the Boltzmann equation for a metal (on r²SCAN's electron-phonon coupling, with PBEsol's spin-orbit correction) predicts that PdPt2Be6 (space group C222) (spin-orbit: if heavy) has an intrinsic (phonon-limited) resistivity ρ at 300 K of 20.38 μΩ-cm, a phonon-limited resistivity at 300 K along the most conductive direction (r2SCAN, with any spin-orbit correction) of 18.17 μΩ-cm, a r2SCAN electrical resistivity anisotropy ratio (max/min, including any SOC correction) of 1.29, a r2SCAN electron mean free path at 300 K, including any spin-orbit correction of 9.7 nm, a Drude relaxation time at 300 K (r2SCAN, with any spin-orbit correction) of 12.6 fs and an electrical resistivity of a square nanowire 8 nm wide at 300 K (r2SCAN, with any SOC correction) of 31.0 μΩ-cm.

phonons alone in PBEsol, with the spins held in order, at 300 K predicts that FeCo2Ni3 (space group Cmmm) has an intrinsic (phonon-limited) resistivity ρ at 300 K of 2.15 μΩ-cm and a mean free path of conduction electrons at 300 K limited by lattice vibrations alone of 67.2 nm.

phonons alone in r²SCAN, at 300 K gives Co2Be9B (space group R3m) (spin-orbit: if heavy) an intrinsic (phonon-limited) resistivity ρ at 300 K of 20.78 μΩ-cm and a r2SCAN electron mean free path at 300 K, including any spin-orbit correction of 9.7 nm.

phonons alone in r²SCAN, at 300 K predicts that Zr3Si2 (space group P4/mbm) (spin-orbit: if heavy) has an intrinsic (phonon-limited) resistivity ρ at 300 K of 34.54 μΩ-cm and a r2SCAN electron mean free path at 300 K, including any spin-orbit correction of 4.7 nm.

the Boltzmann equation for a metal (on r²SCAN's electron-phonon coupling, with PBEsol's spin-orbit correction) predicts that TaNbMo2 (space group Fm-3m) (spin-orbit: if heavy) has an intrinsic (phonon-limited) resistivity ρ at 300 K of 4.65 μΩ-cm, a phonon-limited resistivity at 300 K along the most conductive direction (r2SCAN, with any spin-orbit correction) of 4.65 μΩ-cm, a r2SCAN electrical resistivity anisotropy ratio (max/min, including any SOC correction) of 1.00, a r2SCAN electron mean free path at 300 K, including any spin-orbit correction of 15.9 nm, a Drude relaxation time at 300 K (r2SCAN, with any spin-orbit correction) of 16.7 fs and an electrical resistivity of a square nanowire 8 nm wide at 300 K (r2SCAN, with any SOC correction) of 13.8 μΩ-cm.

phonons alone in r²SCAN, at 300 K gives Zr5BC4 (space group I4/m) (spin-orbit: if heavy) an intrinsic (phonon-limited) resistivity ρ at 300 K of 11.51 μΩ-cm and a r2SCAN electron mean free path at 300 K, including any spin-orbit correction of 16.6 nm.

phonons alone in r²SCAN, at 300 K predicts that Fe4AlSi3 (space group Im-3m) (spin-orbit: if heavy) has an intrinsic (phonon-limited) resistivity ρ at 300 K of 4.14 μΩ-cm and a r2SCAN electron mean free path at 300 K, including any spin-orbit correction of 41.0 nm.

the Boltzmann equation for a metal (on r²SCAN's electron-phonon coupling, with PBEsol's spin-orbit correction) gives TaNb2Ga2 (space group P4/mbm) (spin-orbit: if heavy) an intrinsic (phonon-limited) resistivity ρ at 300 K of 19.91 μΩ-cm, a phonon-limited resistivity at 300 K along the most conductive direction (r2SCAN, with any spin-orbit correction) of 11.82 μΩ-cm, a r2SCAN electrical resistivity anisotropy ratio (max/min, including any SOC correction) of 2.56, a r2SCAN electron mean free path at 300 K, including any spin-orbit correction of 10.2 nm, a Drude relaxation time at 300 K (r2SCAN, with any spin-orbit correction) of 18.7 fs and an electrical resistivity of a square nanowire 8 nm wide at 300 K (r2SCAN, with any SOC correction) of 22.6 μΩ-cm.

phonons alone in r²SCAN, at 300 K predicts that LiCu2O3 (space group Pmmn) (spin-orbit: if heavy) has an intrinsic (phonon-limited) resistivity ρ at 300 K of 16.60 μΩ-cm and a r2SCAN electron mean free path at 300 K, including any spin-orbit correction of 8.8 nm.

phonons alone in r²SCAN, at 300 K predicts that Sr6Ca2YO9 (space group P-31m) (spin-orbit: if heavy) has an intrinsic (phonon-limited) resistivity ρ at 300 K of 33.07 μΩ-cm and a r2SCAN electron mean free path at 300 K, including any spin-orbit correction of 12.0 nm.

phonons alone in PBEsol, with the spins held in order, at 300 K predicts that Co7Ni8Ga (space group P4/mmm) has an intrinsic (phonon-limited) resistivity ρ at 300 K of 3.67 μΩ-cm and a mean free path of conduction electrons at 300 K limited by lattice vibrations alone of 42.3 nm.

the Boltzmann equation for a metal (on r²SCAN's electron-phonon coupling, with PBEsol's spin-orbit correction) predicts that V2WRe (space group Fm-3m) (spin-orbit: if heavy) has an intrinsic (phonon-limited) resistivity ρ at 300 K of 4.84 μΩ-cm, a phonon-limited resistivity at 300 K along the most conductive direction (r2SCAN, with any spin-orbit correction) of 4.84 μΩ-cm, a r2SCAN electrical resistivity anisotropy ratio (max/min, including any SOC correction) of 1.00, a r2SCAN electron mean free path at 300 K, including any spin-orbit correction of 21.9 nm, a Drude relaxation time at 300 K (r2SCAN, with any spin-orbit correction) of 24.4 fs and an electrical resistivity of a square nanowire 8 nm wide at 300 K (r2SCAN, with any SOC correction) of 19.4 μΩ-cm.

phonons alone in r²SCAN, at 300 K gives ZrBeC (space group P63/mmc) (spin-orbit: if heavy) an intrinsic (phonon-limited) resistivity ρ at 300 K of 7.32 μΩ-cm and a r2SCAN electron mean free path at 300 K, including any spin-orbit correction of 31.6 nm.

phonons alone in r²SCAN, at 300 K predicts that MAX-phase V2GaC (spin-orbit: if heavy) has an intrinsic (phonon-limited) resistivity ρ at 300 K of 21.80 μΩ-cm and a r2SCAN electron mean free path at 300 K, including any spin-orbit correction of 5.8 nm.

phonons alone in r²SCAN, at 300 K gives Zr2BeB3 (space group P6/mmm) (spin-orbit: if heavy) an intrinsic (phonon-limited) resistivity ρ at 300 K of 11.40 μΩ-cm and a r2SCAN electron mean free path at 300 K, including any spin-orbit correction of 13.5 nm.

the Boltzmann equation for a metal (on r²SCAN's electron-phonon coupling, with PBEsol's spin-orbit correction) predicts that Ta2CN (space group P63/mmc) (spin-orbit: if heavy) has an intrinsic (phonon-limited) resistivity ρ at 300 K of 31.72 μΩ-cm, a phonon-limited resistivity at 300 K along the most conductive direction (r2SCAN, with any spin-orbit correction) of 27.36 μΩ-cm, a r2SCAN electrical resistivity anisotropy ratio (max/min, including any SOC correction) of 1.26, a r2SCAN electron mean free path at 300 K, including any spin-orbit correction of 4.0 nm, a Drude relaxation time at 300 K (r2SCAN, with any spin-orbit correction) of 7.7 fs and an electrical resistivity of a square nanowire 8 nm wide at 300 K (r2SCAN, with any SOC correction) of 37.9 μΩ-cm.

phonons alone in PBEsol, with the spins held in order, at 300 K gives MnCo4 (space group R-3m) an intrinsic (phonon-limited) resistivity ρ at 300 K of 13.31 μΩ-cm and a mean free path of conduction electrons at 300 K limited by lattice vibrations alone of 16.7 nm.

phonons alone in r²SCAN, at 300 K predicts that Ca2Y3N4 (space group R-3m) (spin-orbit: if heavy) has an intrinsic (phonon-limited) resistivity ρ at 300 K of 12.51 μΩ-cm and a r2SCAN electron mean free path at 300 K, including any spin-orbit correction of 60.0 nm.

phonons alone in PBEsol, with the spins held in order, at 300 K gives inverse spinel NiCo2O4 (space group Imma) an intrinsic (phonon-limited) resistivity ρ at 300 K of 92.49 μΩ-cm and a mean free path of conduction electrons at 300 K limited by lattice vibrations alone of 3.7 nm.

the Boltzmann equation for a metal (on r²SCAN's electron-phonon coupling, with PBEsol's spin-orbit correction) predicts that Ta2CP (space group P63/mmc) (spin-orbit: if heavy) has an intrinsic (phonon-limited) resistivity ρ at 300 K of 17.88 μΩ-cm, a phonon-limited resistivity at 300 K along the most conductive direction (r2SCAN, with any spin-orbit correction) of 16.64 μΩ-cm, a r2SCAN electrical resistivity anisotropy ratio (max/min, including any SOC correction) of 1.12, a r2SCAN electron mean free path at 300 K, including any spin-orbit correction of 7.3 nm, a Drude relaxation time at 300 K (r2SCAN, with any spin-orbit correction) of 9.2 fs and an electrical resistivity of a square nanowire 8 nm wide at 300 K (r2SCAN, with any SOC correction) of 29.2 μΩ-cm.

the Boltzmann equation for a metal (on r²SCAN's electron-phonon coupling, with PBEsol's spin-orbit correction) predicts that TaNbC2 (space group R-3m) (spin-orbit: if heavy) has an intrinsic (phonon-limited) resistivity ρ at 300 K of 23.17 μΩ-cm, a phonon-limited resistivity at 300 K along the most conductive direction (r2SCAN, with any spin-orbit correction) of 22.23 μΩ-cm, a r2SCAN electrical resistivity anisotropy ratio (max/min, including any SOC correction) of 1.14, a r2SCAN electron mean free path at 300 K, including any spin-orbit correction of 3.6 nm, a Drude relaxation time at 300 K (r2SCAN, with any spin-orbit correction) of 4.0 fs and an electrical resistivity of a square nanowire 8 nm wide at 300 K (r2SCAN, with any SOC correction) of 31.5 μΩ-cm.

phonons alone in r²SCAN, at 300 K gives Sc3P2S (space group Immm) (spin-orbit: if heavy) an intrinsic (phonon-limited) resistivity ρ at 300 K of 13.86 μΩ-cm and a r2SCAN electron mean free path at 300 K, including any spin-orbit correction of 13.4 nm.

the Boltzmann equation for a metal (on r²SCAN's electron-phonon coupling, with PBEsol's spin-orbit correction) predicts that Hf2B2N (space group P63/mmc) (spin-orbit: if heavy) has an intrinsic (phonon-limited) resistivity ρ at 300 K of 25.81 μΩ-cm, a phonon-limited resistivity at 300 K along the most conductive direction (r2SCAN, with any spin-orbit correction) of 23.37 μΩ-cm, a r2SCAN electrical resistivity anisotropy ratio (max/min, including any SOC correction) of 1.16, a r2SCAN electron mean free path at 300 K, including any spin-orbit correction of 5.2 nm, a Drude relaxation time at 300 K (r2SCAN, with any spin-orbit correction) of 7.9 fs and an electrical resistivity of a square nanowire 8 nm wide at 300 K (r2SCAN, with any SOC correction) of 35.9 μΩ-cm.

phonons alone in r²SCAN, at 300 K gives Ti2B2N (space group R-3m) (spin-orbit: if heavy) an intrinsic (phonon-limited) resistivity ρ at 300 K of 17.07 μΩ-cm and a r2SCAN electron mean free path at 300 K, including any spin-orbit correction of 6.0 nm.

phonons alone in PBEsol, with the spins held in order, at 300 K gives CuMnTe2 (space group I-42d) an intrinsic (phonon-limited) resistivity ρ at 300 K of 56.71 μΩ-cm and a mean free path of conduction electrons at 300 K limited by lattice vibrations alone of 4.6 nm.

phonons alone in PBEsol, with the spins held in order, at 300 K predicts that Ti2MnNi3Sb3 (space group Imm2) has an intrinsic (phonon-limited) resistivity ρ at 300 K of 56.35 μΩ-cm and a mean free path of conduction electrons at 300 K limited by lattice vibrations alone of 4.8 nm.

phonons alone in PBEsol, with the spins held in order, at 300 K predicts that MgFeCo2 (space group Fm-3m) has an intrinsic (phonon-limited) resistivity ρ at 300 K of 9.93 μΩ-cm and a mean free path of conduction electrons at 300 K limited by lattice vibrations alone of 22.1 nm.

the Boltzmann equation for a metal (on r²SCAN's electron-phonon coupling, with PBEsol's spin-orbit correction) gives Lu3HfN4 (space group Cmmm) (spin-orbit: if heavy) an intrinsic (phonon-limited) resistivity ρ at 300 K of 12.58 μΩ-cm, a phonon-limited resistivity at 300 K along the most conductive direction (r2SCAN, with any spin-orbit correction) of 12.46 μΩ-cm, a r2SCAN electrical resistivity anisotropy ratio (max/min, including any SOC correction) of 1.02, a r2SCAN electron mean free path at 300 K, including any spin-orbit correction of 15.0 nm, a Drude relaxation time at 300 K (r2SCAN, with any spin-orbit correction) of 14.5 fs and an electrical resistivity of a square nanowire 8 nm wide at 300 K (r2SCAN, with any SOC correction) of 28.8 μΩ-cm.

phonons alone in r²SCAN, at 300 K predicts that fluorite-type CuAl2 (space group Fm-3m) (spin-orbit: if heavy) has an intrinsic (phonon-limited) resistivity ρ at 300 K of 4.02 μΩ-cm and a r2SCAN electron mean free path at 300 K, including any spin-orbit correction of 24.0 nm. Measurements on CuAl2 (I4/mcm) find a resistivity of 6 μΩ cm.

phonons alone in PBEsol, with the spins held in order, at 300 K predicts that FeNiPt (space group P3112) has an intrinsic (phonon-limited) resistivity ρ at 300 K of 4.44 μΩ-cm and a mean free path of conduction electrons at 300 K limited by lattice vibrations alone of 43.5 nm.

phonons alone in PBEsol, with the spins held in order, at 300 K gives FeNi4Cu (space group C2/m) an intrinsic (phonon-limited) resistivity ρ at 300 K of 2.82 μΩ-cm and a mean free path of conduction electrons at 300 K limited by lattice vibrations alone of 54.5 nm.

phonons alone in r²SCAN, at 300 K predicts that Li8NiPd3Si4 (space group P-43m) (spin-orbit: if heavy) has an intrinsic (phonon-limited) resistivity ρ at 300 K of 12.70 μΩ-cm and a r2SCAN electron mean free path at 300 K, including any spin-orbit correction of 8.1 nm.